Simulation summary

[Sc(OH)4(H2O)2]- in aqueous media (octahedral, S = 0) was studied in ωB97M-V/SMD//B3LYP-D4 with 12 explicit outer waters, where its mean total intrinsic atomic orbital (IAO) charge of the outer-shell waters equals -0.36 e. aqueous C6H4NO2⁻ (singlet; ligand, in any protonation state: picolinate) was studied in ωB97M-V/SMD//B3LYP-D4 with 12 explicit outer waters, where its mean total intrinsic atomic orbital (IAO) charge of the outer-shell waters equals -0.38 e. aqueous [Pd(OH)6]²⁻ (octahedral, singlet) was studied in ωB97M-V/SMD//B3LYP-D4 with 12 explicit outer waters, where its mean total intrinsic atomic orbital (IAO) charge of the outer-shell waters equals -0.83 e. aqueous-phase HS2O3⁻ (singlet, protonated at S; ligand, in any protonation state: thiosulfate) was studied in ωB97M-V/SMD//B3LYP-D4 with 12 explicit outer waters (remark: a structure keeps a stray imaginary mode), where its mean total intrinsic atomic orbital (IAO) charge of the outer-shell waters equals -0.23 e. [Ni(OH)2(H2O)4] (solvent: water) (octahedral structure, 2S + 1 = 3) was studied in ωB97M-V/SMD//B3LYP-D4 with 12 explicit outer waters, where its mean total intrinsic atomic orbital (IAO) charge of the outer-shell waters equals -0.16 e. C3H8NO2⁺(aq) (singlet, protonated at amine N and carboxyl O; ligand, in any protonation state: β-alaninate) was studied in ωB97M-V/SMD//B3LYP-D4 with 12 explicit outer waters, where its mean total intrinsic atomic orbital (IAO) charge of the outer-shell waters equals 0.16 e. Within ωB97M-V/SMD//B3LYP-D4 with 12 explicit outer waters, aqueous-phase [V(OH)(H2O)5]+ (octahedral, S = 3/2) is found to have a mean total intrinsic atomic orbital (IAO) charge of the outer-shell waters of 0.18 e. Within ωB97M-V/SMD//B3LYP-D4 with 12 explicit outer waters, aqueous [Sb(OH)5(H2O)] (octahedral, singlet) is found to have a mean total intrinsic atomic orbital (IAO) charge of the outer-shell waters of 0.08 e. Within ωB97M-V/SMD//B3LYP-D4 with 12 explicit outer waters, [Cd(OH)3(H2O)2]- in aqueous media (singlet trigonal-bipyramidal complex) is found to have a mean total intrinsic atomic orbital (IAO) charge of the outer-shell waters of -0.46 e. Within ωB97M-V/SMD//B3LYP-D4 with 12 explicit outer waters, [Pd(OH)3(H2O)]- in aqueous media (square planar, spin multiplicity 1) is found to have a mean total intrinsic atomic orbital (IAO) charge of the outer-shell waters of -0.43 e. Within ωB97M-V/SMD//B3LYP-D4 with 12 explicit outer waters, aqueous [Ti(H2O)6]³⁺ (octahedral, doublet) is found to have a mean total intrinsic atomic orbital (IAO) charge of the outer-shell waters of 0.96 e. Within ωB97M-V/SMD//B3LYP-D4 with 12 explicit outer waters, aqueous [Ti(H2O)7]⁴⁺ (capped trigonal prismatic, singlet) is found to have a mean total intrinsic atomic orbital (IAO) charge of the outer-shell waters of 1.32 e. aqueous-phase [Te(OH)3(H2O)2]+ (square pyramidal, singlet) was studied in ωB97M-V/SMD//B3LYP-D4 with 12 explicit outer waters, where its mean total intrinsic atomic orbital (IAO) charge of the outer-shell waters equals 0.28 e. aqueous [AsO3(OH)]²⁻ (tetrahedral, singlet) was studied in ωB97M-V/SMD//B3LYP-D4 with 12 explicit outer waters, where its mean total intrinsic atomic orbital (IAO) charge of the outer-shell waters equals -0.63 e. CrO4²⁻ (aq) (T-4 geometry, singlet spin state) was studied in ωB97M-V/SMD//B3LYP-D4 with 12 explicit outer waters, where its mean total intrinsic atomic orbital (IAO) charge of the outer-shell waters equals -0.49 e. aqueous-phase C2H5O2⁻ (singlet, protonated at alcohol O; ligand, in any protonation state: ethylene glycol) was studied in ωB97M-V/SMD//B3LYP-D4 with 12 explicit outer waters, where its mean total intrinsic atomic orbital (IAO) charge of the outer-shell waters equals -0.48 e.